1. Ni2PtFe (space group Pmmm, No. 47), +0.8% biaxial strain in the (001) plane: r²SCAN net spin moment 1.23 μ_B/atom
2. ordered InSe0.5S0.5 (space group P-3m1, No. 164): PET-MAD-S 1.6+D3(BJ) (machine-learned potential) VRH shear modulus G 16.20 GPa, isotropic Young's modulus in the Voigt–Reuss–Hill (VRH) scheme 41.53 GPa, C11 73.82 GPa, C12 26.88 GPa, C13 13.87 GPa, C33 43.17 GPa